At the r2SCAN+rVV10 level, ZnTiNb2O8 (C2/c) shows a volume of 10.9 Å³ per atom.

At the r²SCAN level, orthorhombic LaNiSn2 (Cmcm) shows a formation energy of -0.70 eV per atom.

At the r²SCAN level, tetragonal Mo5As4 (I4/m) shows a density of 8.49 g/cm³, an energy above competing phases of -74 meV/atom, a cohesive energy of 4.72 eV/atom and a states at Fermi level of 0.41 per eV per atom.

At the r²SCAN level, MnZnGe (P4/nmm) shows a density of 6.87 g/cm³, an energy above competing phases of 39 meV/atom, a cohesive energy of 2.93 eV/atom and a states at Fermi level of 0.48 per eV per atom.

According to r²SCAN, a (102) slab of tetragonal AgHg2GaTe4 (I-42m) (remark: on (102), next to Ga and Te) has a barrier to splitting gaseous H2 in r2SCAN of 1.065 eV, a transition-state energy for splitting H2 in r2SCAN of 1.07 eV and an energy of H2's fragments side by side in r2SCAN of 0.20 eV.

At the r²SCAN level, orthorhombic ZnSiN2 (Pna2_1) shows a calculated band gap of 3.87 eV.

At the GW (G₀W₀@r2SCAN) level, tetragonal Al4CON2 (I-42m) shows a calculated band gap of 3.70 eV.

According to HSE, orthorhombic KGe3As3 (Pbam) has a calculated band gap of 1.68 eV.